(01-12) InF3 surface, ligand transfer F* + SiCl4 → Cl* + SiFCl3, which hands Cl to a top In atom (originally bonded to 6 F; already with 2 Cl in place of as many F), 1.17 nm² surface cell | HSE06-D3(BJ)//r2SCAN+rVV10 (remark: not checked against measurements; other bonds change too) | reaction energy (from the separated reactants to the separated products): -0.18 eV | reaction energy (from the separated reactants to the adsorbed products, before desorption): -1.00 eV | desorption energy of the gaseous product: 0.81 eV